## CaS$_{8}$Si$_{2}$Y$_{2}$ [Cc]
r²SCAN results
yttrium 4d occupation number per atom: 1.6
silicon 3p occupation number per atom: 2.2
sulfur 3p occupation number per atom: 4.8
band center ε_3p − E$_{VBM}$ of occupied S states: -2.14 eV

## K2PuF6 [Immm]
r²SCAN results
Pu local moment: 3.54 μ_B

## S$_{12}$Sb$_{5}$Ta$_{2}$ [C2/m]
r2SCAN+rVV10 results
tantalum 5d occupation number per atom: 3.6
antimony 5s occupation number per atom: 1.9
normalized first moment of the occupied Sb 5s projected density of states about E$_{F}$: -9.10 eV
antimony 5p occupation number per atom: 2.3
sulfur 3p occupation number per atom: 4.6
normalized first moment of the occupied S 3p projected density of states about E$_{F}$: -3.67 eV

## C$_{6}$H$_{3}$N$_{3}$O$_{9}$ [P2$_{1}$]
r2SCAN+rVV10 results
mean C Bader volume: 7.7 Å^3
mean H Bader volume: 1.4 Å^3
mean O Bader volume: 15.3 Å^3
mean N Bader volume: 7.0 Å^3